{"formula": "Ba1 O2 Sr1", "sg": "R-3m, #166", "case": "+2.25% shear, axes [0001] and [11-20]", "xc": "PET-MAD-S 1.6 (machine-learned potential)", "min. optical phonon freq. at Γ (imag. as negative) [cm⁻¹]": 74.38}
{"formula": "Co4 Li1 Sc1 Se8", "sg": "F-43m, #216", "xc": "PBEsol", "min. optical phonon freq. at Γ (imag. as negative) [cm⁻¹]": 77.43}
{"formula": "wurtzite CdS", "sg": "P63mc", "case": "+3% biaxial strain in the (0001) plane", "xc": "CHGNet 0.3.0+D3(BJ) (machine-learned potential)", "min. optical phonon freq. at Γ (imag. as negative) [cm⁻¹]": 19.70}
{"formula": "As1 Ru1 Sb1", "sg": "Pmn2₁, #31", "xc": "PET-OMat-S (machine-learned potential)", "min. optical phonon freq. at Γ (imag. as negative) [cm⁻¹]": 95.10}